CoNiSi (F-43m), on the lattice of PtNiSi by LDA => density of states within about 0.2 eV of the Fermi energy 1.866 states/eV per atom, average Fermi velocity 1.725 10⁵ m/s, degree of spin polarisation around EF -68.47 %, largest local spin magnetic moment μ_spin 1.377 Bohr magnetons
WMoN2 (P3m1), -4.5% biaxial strain in the (0001) plane by r2SCAN => density of states within about 0.2 eV of the Fermi energy 0.345 states/eV per atom